First-principles data

At the r²SCAN level, N on O's site next to Ti on Hf's site in HfZrO4 [Pc] (polar orthorhombic phase, Hf and Zr in alternate (001) planes, charge +3, on the O site with 2 Hf at 2.04 to 2.13 Å and 1 Zr at 2.17 Å) (remark: such values missed their lab check) shows an O 1s binding energy shift from the defect-free crystal in the initial-state approximation, for one atom 3.1 Å from the defect centre (highest value of 3 site types at this distance) of 0.70 eV, an initial-state ΔEB(O 1s), defective minus perfect crystal, for a single atom 3.2 Å from the defect centre (lower signed value of 2 site types there) of 0.43 eV, an O 1s BE shift vs. defect-free bulk in the initial-state approximation (single atom 3.2 Å from the defect centre, higher-valued of 2 environments at this distance) of 0.57 eV, an initial-state shift in O 1s core-electron binding energy (ΔCEBE) from its perfect-crystal value, for a single atom 3.4 Å from the defect center of 0.48 eV, an initial-state ΔEB(O 1s), defective minus perfect crystal, for a single atom 3.5 Å from the defect centre (lower signed value of 2 site types there) of 0.42 eV and an O 1s BE shift vs. defect-free bulk in the initial-state approximation (single atom 3.5 Å from the defect centre, higher-valued of 2 environments at this distance) of 0.66 eV.